Calculated properties

compound	symmetry	case	functional	result
AlFe3Mn	P21/c, no. 14	(22-1)-oriented surface	DFT-r2SCAN	surface formation energy 2.09 J/m2
MnCeCl6	P42nm, no. 102	-	r²SCAN+U	cell volume per atom 27.8 Å³/atom